Computed values

DD-PBE0 on HSE06 geometries predicts that Zn-site Ag adjacent to O-site N (AgZn–NO) in zincite (zinc monoxide) (charge +2, spin 1, about Cs symmetry, nucleus: Zn with 4 O at 1.92 to 2.11 Å, 2.89 Å from the atom with the most spin, mean of 2 alike) (remark: the isotropic part lacks core polarization) has an isotropic hyperfine coupling constant of ⁶⁷Zn of 4.68 MHz and an axial component (A∥ − A_iso)/2 of the ⁶⁷Zn hyperfine tensor of 1.08 MHz.